Simulation summary

Formula  Space group  Theory  Atomic volume [A^3/atom]
CsAuCuTe2  Cmme  MACE-MPA-0 (machine-learned potential)  35.2
Ag₂BaSi₂  I4/mmm  PET-OMAD-S (machine-learned potential)  20.9
SrNiCuSi  P63mc  WC  18.5
AlScZr2  P4mm  LDA  20.1